Formula  System  Functional  Remark  Quadrupole coupling C_Q of ¹⁷O [MHz]  Field-gradient asymmetry η
a-InGaZnO$_{4}$  O atom (bonded to 1 Ga and 2 Zn; 2.44 Å from the defect) at interstitial H (charge -1; as a hydroxyl; nearest metals Zn at 2.4 Å, Zn at 2.5 Å, Ga at 2.5 Å, Ga at 2.5 Å and In at 2.8 Å)  r2SCAN  such values missed their lab check; a learned potential made the glass; metals trap two of the electrons, and in HSE06 such forms are almost never as stable as charge +1; the sign means little, as η is near 1  -4.30  0.93